DFT results

Ge3Si [P63mc], +4.5% shear strain between [0001] and [1-100]
functional: Tersoff (force field)
E_strained − E_unstrained: 7.205 meV per atom
τ_shear: 2.321 GPa